First-principles data

B1WC run on Mg2SeTe (space group P3m1), -1.5% biaxial strain in the (0001) plane, other dimensions held finished: theoretical smallest direct gap = 2.642 eV
PET-OMat-S (machine-learned potential) run on tetragonal Al1 Ga1 N3 Sc1 (space group I4mm) (remark: without LO-TO splitting) finished: top zone-centre optical mode = 699 cm⁻¹
PBEsol run on trigonal Cu3 S2 Tl1 (space group P-3m1) finished: Debye temperature from elastic wave velocities = 168.9 K
PBEsol run on half-Heusler TiNiSb finished: λe-ph = 0.534, electron MFP at 300 K = 2.227 nm